First-principles data

tetragonal GaInCr₈ [P4/m] by PBEsol => mean density of states in a window of roughly ±0.2 eV centred on E_F 0.254 states/eV per atom, largest local spin magnetic moment μ_spin 1.150 μB